At the r2SCAN+D3(BJ) level, rock-salt SiC (space group Fm-3m) (remark: doubtful: it includes the strain energy of another functional's geometry) shows an energy per atom referenced to the R3m structure of 795.3 meV per atom.